When ordered Hg0.5Zn0.5S in P-4m2 is calculated with DFT (r2SCAN), the cell volume per atom is 23 Å^3/atom.